A surface Hf atom (bonded to 3 O and 4 F, and to S of the adsorbate; 2.1 Å below the adsorbate-free surface's top heavy atom) beside intact adsorbed MeSH on monoclinic HfO2 (-111) surface after fluorination (18.3 × 10¹⁴ F atoms/cm²) (coverage 0.76 per nm²) was studied in r2SCAN+rVV10 (remark: the surface is metastable, as it has a lower form; a bond of the surface opens), where its shortest bond length Hf-O equals 1.95 Å, its longest bond length Hf-O equals 2.28 Å, its shortest bond length Hf-F equals 2.04 Å, its longest bond length Hf-F equals 2.37 Å and its bond length Hf-S (to the adsorbate) equals 2.92 Å.